{"compound": "ZrMoN2", "space_group": "R-3m", "method": "DFT (PBEsol)", "remark": "doubtful: it includes the strain energy of another functional's geometry", "formation energy [eV per atom]": -1.18}
{"compound": "InB5As6", "space_group": "Amm2", "method": "DFT-LDA", "density of states within about 0.4 eV of the Fermi level [states/eV per atom]": 0.093}